Calculated properties

CdBeSi2N4 [Pmn21] by r2SCAN+rVV10 → density ρ 4.86 g/cm³, decomposition energy ΔEd (compound minus competing phases) 130 meV/atom, E_coh per atom 5.25 eV/atom